[r²SCAN+rVV10] GaNaSeS (Cc): average partial charge on sodium by Bader partitioning = 0.86 e, average partial charge on gallium by Bader partitioning = 1.22 e, average partial charge on selenium by Bader partitioning = -0.99 e, average partial charge on sulfur by Bader partitioning = -1.09 e
[r²SCAN] Mo₂PrTlO₈ (P4/nnc): electric field gradient Vzz at O = -2.43 ×10²¹ V/m², asymmetry parameter of the electric field gradient at O = 0.92, O quadrupolar coupling constant CQ (absolute value) = 1.51 MHz, O NQR frequency ν_NQR (highest line) = 0.404 MHz